Simulation summary

At the r²SCAN level, Mn substituting for Si at the coincidence interface of B20 CoSi(001) with O-terminated α-quartz SiO2(0001) (substituting for Si 1.7 Å from the interface plane, one solute atom per 1.54 nm², matched at 8:7 surface cells, rotated by 0°, SiO2 strained by 2.9% and 1.8%) (remark: not checked against measurements; an idealized interface, with no sites tried inside the SiO2; the partner has distorted; r2SCAN probably overstates its magnetism; the host has moments that may be an artifact; the interface was relaxed in a higher electronic state) shows an impurity segregation energy with respect to a substitutional lattice site in bulk CoSi (negative if bound) of -0.93 eV.